First-principles data

r²SCAN gives CuAlSnS4 (No. 74) a Cu-projected ⟨ωph⟩ of 116 cm⁻¹, an Al-projected ⟨ωph⟩ of 268 cm⁻¹, a Sn-projected ⟨ωph⟩ of 143 cm⁻¹ and a S-projected ⟨ωph⟩ of 270 cm⁻¹.
r²SCAN gives TaIrSi (F-43m) a Ta-projected ⟨ωph⟩ of 165 cm⁻¹, an Ir-projected ⟨ωph⟩ of 157 cm⁻¹ and a Si-projected ⟨ωph⟩ of 307 cm⁻¹.
r²SCAN gives NaBeSb (P63/mmc) a Na-projected ⟨ωph⟩ of 127 cm⁻¹, a Be-projected ⟨ωph⟩ of 426 cm⁻¹ and a Sb-projected ⟨ωph⟩ of 109 cm⁻¹.
r²SCAN+rVV10 predicts that RbK3Au2As2 (No. 6) has a Rb-projected ⟨ωph⟩ of 78 cm⁻¹, a K-projected ⟨ωph⟩ of 104 cm⁻¹, an Au-projected ⟨ωph⟩ of 69 cm⁻¹ and an As-projected ⟨ωph⟩ of 141 cm⁻¹.
r²SCAN+U gives CrVO5 (No. 62) a Cr-projected ⟨ωph⟩ of 450 cm⁻¹, a V-projected ⟨ωph⟩ of 303 cm⁻¹ and an O-projected ⟨ωph⟩ of 439 cm⁻¹.
r²SCAN gives Sn4P3 (R-3m) a Sn-projected ⟨ωph⟩ of 96 cm⁻¹ and a P-projected ⟨ωph⟩ of 214 cm⁻¹.
r²SCAN gives Ca3C3Se (P1) a Ca-projected ⟨ωph⟩ of 185 cm⁻¹, a C-projected ⟨ωph⟩ of 612 cm⁻¹ and a Se-projected ⟨ωph⟩ of 133 cm⁻¹.
r²SCAN predicts that Ti4TaC5 (No. 87) has a Ti-projected ⟨ωph⟩ of 296 cm⁻¹, a Ta-projected ⟨ωph⟩ of 164 cm⁻¹ and a C-projected ⟨ωph⟩ of 598 cm⁻¹.
r²SCAN gives Ag6GeO4(SO4) (No. 141) a phonon band centre of 324 cm⁻¹, a Debye temperature θD from the average phonon frequency of 621 K, a largest phonon band gap of 240 cm⁻¹, a ZPVE of 60.2 meV/atom and a heat capacity per unit mass at constant volume and 298 K of 0.356 kJ/(kg K).
r²SCAN predicts that PtScTaO6 (No. 102) has a Pt-projected ⟨ωph⟩ of 202 cm⁻¹, a Sc-projected ⟨ωph⟩ of 274 cm⁻¹, a Ta-projected ⟨ωph⟩ of 170 cm⁻¹ and an O-projected ⟨ωph⟩ of 470 cm⁻¹.
r²SCAN predicts that AlTaO4 (Pnc2) has an Al-projected ⟨ωph⟩ of 380 cm⁻¹, a Ta-projected ⟨ωph⟩ of 184 cm⁻¹ and an O-projected ⟨ωph⟩ of 500 cm⁻¹.
r²SCAN+U gives NaFe3(SO4)2(OH)6 (No. 5) a Na-projected ⟨ωph⟩ of 84 cm⁻¹, a Fe-projected ⟨ωph⟩ of 249 cm⁻¹, a H-projected ⟨ωph⟩ of 1669 cm⁻¹, a S-projected ⟨ωph⟩ of 680 cm⁻¹ and an O-projected ⟨ωph⟩ of 478 cm⁻¹.